* SnGe3O8 in No. 3, neutral Ge vacancy (V_Ge) (site 1 of 3), 24-site supercell: rSCAN total magnetic moment per cell 4 μ_B, max. atomic spin moment ms 0.641 μ_B
* GeSiN2O in No. 8, Ga-for-Si substitution (Ga_Si), 25% Ga substitution: r2SCAN meta-GGA (remark: doubtful) total magnetic moment per cell 1 μ_B, max. atomic spin moment ms 0.258 μ_B
* CuMgO2 in No. 11, N-for-O substitution (N_O) (site 4 of 4), 6.25% N substitution: DFT (PBEsol) (remark: doubtful: the moment doesn't fit the electron count, so bands are partly filled on this k-mesh) total magnetic moment per cell 1.174 μ_B, max. atomic spin moment ms 0.474 μ_B
* LaOI in No. 129, neutral La vacancy (V_La), 24-site supercell: PBE+D3(BJ) total magnetic moment per cell 1.043 μ_B, max. atomic spin moment ms 0.099 μ_B